Simulation summary

r²SCAN+rVV10 run on short-circuited TiN(111)/Hf0.5Zr0.5O2(001)/TiN(111) capacitor with a polar Pca2_1 film and Ti-terminated electrodes, 8 cation planes thick, ordered alloy, rock-salt TiN strained to fit the film, abrupt single-domain model, polarization counted from cubic fluorite, with Nb in place of all the outermost cations and 1/2 O added for each outermost cation at its top interface, polarized away from the top interface (remark: not checked against measurements; the film became distorted at an interface) finished: out-of-plane electric field E_z inside the film (negative if antiparallel to P) = -7.2 MV/cm
r²SCAN+rVV10 run on shorted capacitor of polar (Pca21) Hf0.5Zr0.5O2 (001) on Ti-ended TiN(111) and under Pd(111), 8 cation planes thick, ordered alloy, rock-salt TiN and fcc Pd strained to fit the film, abrupt single-domain model, polarization counted from cubic fluorite, polarized away from the top interface (remark: not checked against measurements; the top electrode is strained by up to 5.4%; the film became distorted at an interface) finished: out-of-plane electric field E_z inside the film (negative if antiparallel to P) = -9.6 MV/cm
RPBE on r²SCAN+rVV10 geometries run on short-circuited TaN(111)/Hf0.5Zr0.5O2(001)/TaN(111) capacitor with a polar Pca2_1 film and Ta-terminated electrodes, 8 cation planes thick, ordered alloy, rock-salt TaN strained to fit the film, abrupt single-domain model, polarization counted from cubic fluorite, with 1/2 O added and 1/2 H added for each outermost cation at its top interface, polarized away from the top interface (remark: not checked against measurements; an electrode reconstructed; a band edge may be pinned at the Fermi level) finished: out-of-plane electric field E_z inside the film (negative if antiparallel to P) = 7.9 MV/cm
RPBE on r²SCAN+rVV10 geometries run on orthorhombic (Pca2_1) ZrO2(111) ferroelectric capacitor with Ru(0001) electrodes at zero bias, 6 cation planes thick, hcp Ru strained to fit the film, abrupt single-domain model, polarization counted from cubic fluorite, with 1/2 N added for each outermost cation at its top interface, polarized toward the top interface (remark: not checked against measurements) finished: out-of-plane electric field E_z inside the film (negative if antiparallel to P) = 2.1 MV/cm
LDA on r²SCAN+rVV10 geometries run on short-circuited metal-insulator-metal stack (metal: W(110), insulator: wurtzite Al0.67Sc0.33N(0001)), 8 cation planes thick, ordered alloy with zigzag chains of the rarer cation, bcc W strained to fit the film, abrupt single-domain model, with 1/3 N removed for each outermost cation at its top interface, polarized away from the top interface (remark: not checked against measurements) finished: out-of-plane electric field E_z inside the film (negative if antiparallel to P) = 2.6 MV/cm